| Compound | Space group | Case | Method | Remark | Result |
|---|---|---|---|---|---|
| Zn3TlInSe6 | R3 | - | r2SCAN | - | hole mass (harmonic mean over directions) 0.385 m_e |
| CuV2O6 | P-1 | +1% uniaxial strain along [001] | PBEsol | doubtful | hole mass (harmonic mean over directions) 3.875 m_e |
| CaSn<sub>2</sub>S<sub>3</sub> | I4/mmm | - | TASK | - | hole mass (harmonic mean over directions) 0.119 m_e |
| BaNa<sub>2</sub>GeSSe<sub>3</sub> | Cm | +2% biaxial strain in the (001) plane | r2SCAN | - | hole mass (harmonic mean over directions) 1.107 m_e; energy relative to the unstrained cell 3.513 meV/atom; mean in-plane stress, positive in tension 1.088 GPa |
| BaCaV<sub>2</sub>O<sub>7</sub> | C2 | - | PBEsol | doubtful | hole mass (harmonic mean over directions) 3.930 m_e |
| Sr<sub>2</sub>MnO<sub>3</sub> | C2/c | +2% biaxial strain in the (001) plane | r2SCAN | not the ground state; doubtful | hole mass (harmonic mean over directions) 4.127 m_e |
| Ca<sub>2</sub>AuO<sub>2</sub>Cl | R-3m | +1% biaxial strain in the (0001) plane | HSE06 | doubtful: the k-points may have missed a band edge, or a crossing of bands | hole mass (harmonic mean over directions) 0.847 m_e |
| C<sub>20</sub>H<sub>18</sub> | C2 | +3.6% biaxial strain in the (001) plane, other dimensions held | rVV10 | - | hole mass (harmonic mean over directions) 3.554 m_e; energy relative to the unstrained cell 1.510 meV/atom; mean in-plane stress, positive in tension 0.656 GPa |
| Al4P3Bi | I-42m | - | PBEsol+D3(BJ) | doubtful | hole mass (harmonic mean over directions) 0.276 m_e |
| MgCdZn<sub>2</sub>S<sub>4</sub> | R3m | -0.75% biaxial strain in the (0001) plane | PBEsol | - | hole mass (harmonic mean over directions) 0.509 m_e; energy relative to the unstrained cell 1.030 meV/atom; mean in-plane stress, positive in tension -0.884 GPa |
| In<sub>2</sub>Ga<sub>3</sub>Al<sub>2</sub>P<sub>7</sub> | R3m | - | r2SCAN | - | hole mass (harmonic mean over directions) 0.326 m_e |
| C<sub>16</sub>H<sub>4</sub>F<sub>6</sub>P<sub>2</sub>Se<sub>2</sub> | P-1 | at 6 GPa | LDA | - | hole mass (harmonic mean over directions) 1.362 m_e |